Calculations on the reaction MoO2(acac)2 → MoO2(acac)* + acac* (MoO2(acac)2 = bis(acetylacetonato)dioxomolybdenum) on pristine (100) surface of TiN (surface cell area 1.78 nm²) with RPBE//r²SCAN+rVV10 (remark: r2SCAN+rVV10 missed its lab check on barriers; a higher saddle may lie on the way; crowded by its periodic images; the adsorbed molecule has a nearly broken bond; the saddle may be that of another motion) yield a barrier height measured from the adsorbed state of 0.65 eV.